AlCuGeSiAs4 (I-4, #82) by HSE06 with independent particles -> electronic contribution to the relative permittivity from HSE06 bands at the independent-particle level 11.00, α at 193 nm based on the HSE06 electronic structure 170.51 per μm
MnLiNaTe2 (P3m1, #156) by HSE06 with independent particles -> electronic contribution to the relative permittivity from HSE06 bands at the independent-particle level 5.43, α at 248 nm based on the HSE06 electronic structure 70.11 per μm